Simulation summary

LiBiP2S6 (space group P-1, #2) / r2SCAN+rVV10 / shortest P–S bond length 2.01 angstrom / shortest Li–S bond length 2.58 angstrom / shortest Bi–S bond length 2.80 angstrom
α-Ga4GeO8 (space group C2/m, #12) / r2SCAN / shortest Ga–O bond length 1.82 angstrom / shortest Ge–O bond length 1.84 angstrom